formula  symmetry  case  functional  remark  result
LiPF6  R-3  +3% biaxial strain in the (0001) plane, other dimensions held  PBE  without LO-TO splitting  highest zone-center phonon frequency 767 cm-1
PdAu2In3  R3m  -  PBE  -  volume 23.0 Å³/atom
Hf2NiSi4Ti  Pm, #6  +5.4% shear strain between [100] and [010]  PBEsol  -  density of states within about 0.2 eV of the Fermi level 0.536 states/eV per atom; energy relative to the unstrained cell 11.28 meV/atom; shear stress 4.329 GPa
AuFeO7V2  C2, #5  -  PBE  -  lattice constant a 7.270 Å; lattice constant b 8.253 Å; lattice constant c 5.097 Å; density 5.285 g/cm³; mean distance to the nearest neighbour 1.784 Å; β of the conventional cell 106.5 °
SiO2  P6422  -1% uniaxial strain along [11-20]  non-SCC DFTB (tight binding)  -  energy relative to the unstrained cell 0.499 meV/atom; uniaxial stress, positive in tension -1.223 GPa
HfNbO8TiZr  I-4, #82  +2.4% biaxial strain in the (001) plane  SevenNet-l3i5 (machine-learned potential)  -  volume 11.6 Å³/atom
MoO6W  Amm2, #38  +3.6% shear strain between [100] and [010]  r2SCAN  -  calculated smallest direct gap 1.500 eV
Fe7Ge4  P-6m2  -  PBE  -  calculated band gap 0.00 eV
Cl2HNaZn  Pmmm, #47  at 20 GPa  PBE  -  mean electron effective mass 0.69 m_e
CuO  Fm-3m, #225  on the lattice of NiO  LDA (VWN)  -  density of states within about 0.2 eV of the Fermi level 0.730 states/eV per atom; mean Fermi velocity 4.690 10⁵ m/s
N2SiZn  R3m, #160  -0.8% biaxial strain in the (0001) plane  PBE  without LO-TO splitting  highest zone-center phonon frequency 995 cm-1
Fe2HgS4  Fd-3m, #227  -  r2SCAN  -  net magnetic moment 0.29 μB/atom